At the r2SCAN molecular dynamics level, the recoil ejection of H from the surface of HF-modified Si(100) (6.8 HF nm⁻² added to the bare p(2×2) buckled-dimer surface) (H atom 1.88 Å below the topmost atom, with 1 H-Si bond to the surface, 3.729 eV recoil along the outward surface normal, 1.18 nm² cell, 0 K, single trajectory) shows a magnetic moment from the spin density inside the H's atomic spheres at a simulation time of 42.91 fs of 0.38 μ_B, a magnetic moment from the spin density inside the H's atomic spheres at a simulation time of 53.41 fs of 0.38 μ_B and a magnetic moment from the spin density inside the H's atomic spheres at a simulation time of 62.41 fs of 0.38 μ_B.